Computed values

We ran HSE06+D3(BJ) on a sheet of WMo4Se10 (Cm) (1 layer) and found that its CBM effective mass is 0.42 m₀.
We ran rev-vdW-DF2 on Cu2SnGeO6 (Pmm2) and found that its V/N is 12.3 Å3/atom.
We ran MS-PBEl on the Ir_Pd defect in kotulskite (palladium monotelluride) (P63/mmc) (on 1 of 16 sublattice sites) and found that its near-Fermi-level density of states (DOS, window half-width ≈ 0.4 eV) is 0.508 states/eV per atom.
When Zr substituting for Hf (site 2 of 3) in Hf6C5 (R-3m) (1 in 18) is calculated with HISS, the near-Fermi-level density of states (DOS, window half-width ≈ 0.4 eV) is 0.363 states/eV per atom.
We ran DFT-HSE06 on Li substituting for Cu in Pt2CuZn (P4/mmm) (1 in 8) and found that its substitutional energy is -0.78 eV.
When the O_i (q = 0) defect in Y3ScIr4 (P4/mmm) (32-atom supercell) is calculated with DFT-r2SCAN, the near-Fermi-level density of states (DOS, window half-width ≈ 0.4 eV) is 0.363 states/eV per atom.
We ran TASK on the (100) surface of NaCdPS4 (I-4) (12.8 Å film) and found that its E_vac − E_CBM is 2.76 eV.
We ran rev-vdW-DF2 on a thin film exposing the (110) face of MgY2Ag (t ≈ 10 Å, outermost Ag atoms replaced with Au) and found that its near-Fermi-level density of states (DOS, window half-width ≈ 0.2 eV) is 1.044 states/eV per atom.